Calculated properties

[r2SCANh] lithium iron silicate (Li2FeSiO4) (Pmn2_1): heat of formation = -2.46 eV/atom
[r2SCAN+U+rVV10] zinc hexafluorotitanate (ZnTiF6) (R-3): heat of formation = -3.26 eV/atom